Task: estimate the PBE result for a sheet of Mo3WP4Br4 (remark: doubtful: the cell and its end members may not have kept one structure).
Answer: energy of mixing from MoPBr and WPBr as such sheets -2.584 meV/atom